Simulation summary

[ωB97X-D3(BJ)] the gas-phase protolysis ZrCl4 + PH3 → Zr(PH2)Cl3 + HCl: distance between the Zr and Cl atoms of the reacting bond in the first reactant = 2.31 Å, Mayer's bond order for the reacting zirconium-chlorine bond in the first-listed reactant = 1.12, Hirshfeld charge q_Zr in reactant 1 = 0.63 e, H–P bond length (reacting bond, second reactant) = 1.42 Å, Mayer bond order of the reacting H-P bond in the second reactant = 0.98